Formula  Symmetry  System  Functional  IP [eV]  measured
ReAg2Cl6  R-3  sheet, 2 layers  DFT-LDA  6.27  -
2H-carborundum  -  (10$\bar{1}$0) facet, 5.4 Å film, hydrogen-capped  PBEsol+D3(BJ)  5.04  -
wurtzite aluminium arsenide  -  (10$\bar{1}$0) facet, 10.4 Å film  r²SCAN  5.63  AlAs (F-43m): ionisation energy = 6 eV
pyrite-type osmium diselenide  -  (001) facet, 5.9 Å film  r²SCAN  4.91  -
Bi$_2$Sb$_4$Se$_6$Te$_3$  C2/m  isolated sheet, 1 layer  r2SCAN+D3(BJ)  5.61  -
In$_2$Te$_2$S  Cm  (010) facet, 4.3 Å film  GGA-PBE  5.39  -
antifluorite dilithium selenide  -  (111) facet, 3.4 Å film  PBEsol+D3(BJ)  4.33  -
Ga$_3$Al$_2$As$_5$  R3m  (11$\bar{2}$0) facet, 4.0 Å film  GGA-PBEsol  5.39  -